Calculations on the 12 non-hydroxyl O atoms (those within 4 Å of the defect) at interstitial H (charge +1; as a hydroxyl; nearest metals Ga at 2.5 Å, Zn at 2.5 Å, Zn at 2.7 Å, Ga at 2.8 Å and Ga at 3.0 Å) in a-InGaZnO$_4$ with r2SCAN meta-GGA (remark: not checked against measurements; a learned potential made the glass; includes a lasting rearrangement of the glass; without the cell's charged background, about 0.2 eV higher per unit of positive charge) yield an average O 1s XPS binding-energy shift (initial-state approximation, referenced to the same atoms without the defect) of 0.08 eV.